First-principles data

- hexagonal MoB2S4 (No. 174): the study of doping limits (r2SCAN+rVV10, against HSE06's band edges) p-type Fermi level limit above Ev -1.00 eV, n-type pinning energy below the CBM -0.61 eV, larger of the n-type and p-type doping limits -0.61 eV
- monoclinic copper phosphide CuP15 (No. 14): the study of doping limits (r2SCAN, against HSE06's band edges) p-type Fermi level limit above Ev 0.29 eV, n-type pinning energy below the CBM 0.56 eV, lower of the n-type and p-type doping limits 0.29 eV
- rock-salt calcium telluride: the study of doping limits (r2SCAN+rVV10, against HSE06's band edges) p-type Fermi level limit above Ev -0.63 eV, n-type pinning energy below the CBM -1.18 eV
- orthorhombic MgCd2TeSe2 (No. 36): the study of doping limits (r2SCAN+rVV10, against HSE06's band edges) p-type Fermi level limit above Ev 0.02 eV, n-type pinning energy below the CBM -0.23 eV, larger of the n-type and p-type doping limits 0.02 eV
- orthorhombic barium holmium indium telluride Ba2HoInTe5 (No. 36): the study of doping limits (r2SCAN+rVV10, against HSE06's band edges) p-type Fermi level limit above Ev -0.22 eV, n-type pinning energy below the CBM -0.19 eV
- hexagonal cesium yttrium selenide CsYSe2 (No. 194): the study of doping limits (r2SCAN, against HSE06's band edges) p-type Fermi level limit above Ev -0.35 eV, n-type pinning energy below the CBM -0.82 eV
- CaBe2P2 (P-3m1): the study of doping limits (r2SCAN+rVV10, against HSE06's band edges) p-type Fermi level limit above Ev -0.85 eV, n-type pinning energy below the CBM -0.31 eV
- tetragonal magnesium aluminum telluride MgAl2Te4 (No. 121): the study of doping limits (r2SCAN+rVV10, against HSE06's band edges) p-type Fermi level limit above Ev 0.73 eV, n-type pinning energy below the CBM 0.55 eV, lower of the n-type and p-type doping limits 0.55 eV
- tetragonal copper beryllium phosphide CuBeP (No. 129): the study of doping limits (r2SCAN, against HSE06's band edges) p-type Fermi level limit above Ev -0.44 eV, n-type pinning energy below the CBM 1.23 eV
- rhombohedral Sr6Mg2As2Te5 (No. 166): the study of doping limits (r2SCAN+rVV10, against HSE06's band edges) p-type Fermi level limit above Ev 0.03 eV, n-type pinning energy below the CBM -0.34 eV
- Se3S (C2): the study of doping limits (r2SCAN+rVV10, against HSE06's band edges) p-type Fermi level limit above Ev -0.56 eV
- orthorhombic Ru3SeS5 (No. 19): the study of doping limits (r2SCAN, against HSE06's band edges) p-type Fermi level limit above Ev -0.30 eV, n-type pinning energy below the CBM -1.37 eV
- CoSbS (Pbca): the study of doping limits (r2SCAN, against HSE06's band edges) p-type Fermi level limit above Ev -0.42 eV, n-type pinning energy below the CBM -0.54 eV
- cubic tin germanide Sn3Ge20 (No. 223): the study of doping limits (r2SCAN+rVV10, against HSE06's band edges) p-type Fermi level limit above Ev -0.16 eV, n-type pinning energy below the CBM -0.17 eV
- monoclinic bismuth molybdenum oxide Bi14Mo5O36 (No. 5): the study of doping limits (r2SCAN, against HSE06's band edges) p-type Fermi level limit above Ev 1.65 eV
- Ag2InGaO4 (P-3m1): the study of doping limits (r2SCAN, against HSE06's band edges) p-type Fermi level limit above Ev -0.42 eV
- orthorhombic cesium magnesium sulfide Cs2Mg3S4 (No. 72): the study of doping limits (r2SCAN+rVV10, against HSE06's band edges) p-type Fermi level limit above Ev 0.86 eV, n-type pinning energy below the CBM 0.13 eV
- orthorhombic strontium lutetium sulfide SrLu2S4 (No. 62): the study of doping limits (r2SCAN+rVV10, against HSE06's band edges) p-type Fermi level limit above Ev -0.22 eV, n-type pinning energy below the CBM -0.81 eV, larger of the n-type and p-type doping limits -0.22 eV
- luzonite-type In0.75Ga0.25As (No. 215): the study of doping limits (r2SCAN+rVV10, against HSE06's band edges) p-type Fermi level limit above Ev -0.60 eV, n-type pinning energy below the CBM -0.99 eV
- cubic terbium cadmium telluride Tb2CdTe4 (No. 227): the study of doping limits (r2SCAN+rVV10, against HSE06's band edges) p-type Fermi level limit above Ev 0.02 eV, n-type pinning energy below the CBM -0.88 eV
- hexagonal GeSi2 (No. 187): the study of doping limits (r2SCAN, against HSE06's band edges) p-type Fermi level limit above Ev -1.74 eV, n-type pinning energy below the CBM -0.75 eV
- orthorhombic potassium yttrium mercury telluride KYHgTe3 (No. 63): the study of doping limits (r2SCAN+rVV10, against HSE06's band edges) p-type Fermi level limit above Ev -0.22 eV, n-type pinning energy below the CBM 0.47 eV
- rhombohedral ordered RuGe0.75Si0.25 (No. 146): the study of doping limits (r2SCAN, against HSE06's band edges) p-type Fermi level limit above Ev -1.19 eV, n-type pinning energy below the CBM -0.03 eV
- CaMgS2 (R-3m): the study of doping limits (r2SCAN, against HSE06's band edges) p-type Fermi level limit above Ev -0.15 eV, n-type pinning energy below the CBM 0.26 eV